DFT results

Crystal; Space group; System; Functional; Remark; Surface energy σ [J/m²]
CoPtNi2; I4/mmm; (100) surface, 9.0 Å film; r2SCAN meta-GGA; doubtful: it includes the strain energy of another functional's geometry; 2.28
K2SnBr4(100) surface; C2/m; 12.4 Å thick; r2SCAN meta-GGA; -; 0.11
LaIr2Ge2(100) surface; P4/nmm; 6.4 Å thick; DFT (PBEsol); -; 1.50
NbVMo3(010) surface; Cmcm; 15.6 Å thick; HSE06 hybrid DFT; doubtful: it includes the strain energy of another functional's geometry; 3.28
Cd4HgO5(100) surface; C2/m; 4.8 Å thick; r2SCAN+D3(BJ); -; 1.66
AuCu2Sn3; R-3; (11-20) surface, 10.9 Å film; optB88-vdW; doubtful: it includes the strain energy of another functional's geometry; 0.98
La2InGa(110) surface; P4/mmm; 8.0 Å thick; HISS+SOC; doubtful: it includes the strain energy of another functional's geometry; 0.95
CaPt4Ge2(001) surface; P4_2/mnm; 5.9 Å thick; HSE06 hybrid DFT; doubtful: it includes the strain energy of another functional's geometry; 1.43
MgPt8(110) surface; I4/mmm; 17.6 Å thick; EAM (force field); -; 2.59
Fe8Al2Si(100) surface; C2/m; 15.0 Å thick; HSE06 hybrid DFT; doubtful: it includes the strain energy of another functional's geometry; 1.42
Ag3Cu7(110) surface; Pmmm; 6.1 Å thick; PET-OMAD-S (machine-learned potential); doubtful: the cells may differ in a second way, such as a distortion that only some of them made, so their differences needn't come from the stated change; 1.51
LaRhNiAl2(100) surface; P4/nmm; 4.3 Å thick; HSE06 hybrid DFT; doubtful: it includes the strain energy of another functional's geometry; 1.23
LaPdGeN(100) surface; P4/nmm; 3.9 Å thick; r2SCAN meta-GGA; -; 0.96
SrAu2In(10-10) surface; P6_3/mmc; 8.3 Å thick; MACE-MPA-0 (machine-learned potential); -; 0.70
MgNi2Sb(110) surface; Fm-3m; 10.8 Å thick; r2SCAN+rVV10; -; 1.06
Ta6Al7(10-11) surface; R-3m; 4.4 Å thick; DFT (PBEsol); -; 2.23
Ti5In4(110) surface; I4/mmm; 7.1 Å thick; DFT-LDA; doubtful: it includes the strain energy of another functional's geometry; 1.96
TiCoAl; Cmcm; (001) surface, 10.0 Å film; r2SCAN meta-GGA; -; 2.15
K3BAs2(110) surface; C2/c; 6.3 Å thick; PET-OMat-S+D3(BJ) (machine-learned potential); -; 0.33
Hf5RuRh4(110) surface; P4/mmm; 7.0 Å thick; PET-MAD-S 1.6 (machine-learned potential); -; 1.88
Cs2Rh2NiS4(110) surface; Fmmm; 10.1 Å thick; DFT (PBEsol); -; 0.81
D019 Ti3Sn; P63/mmc; (10-10) surface, 10.1 Å film; DFT (PBEsol); -; 1.74
PdNi4(110) surface; I4/m; 12.0 Å thick; HSE06 hybrid DFT; doubtful: it includes the strain energy of another functional's geometry; 1.46
MgAg2TiS4(100) surface; I-4; 8.5 Å thick; DFT (PBEsol); -; 0.49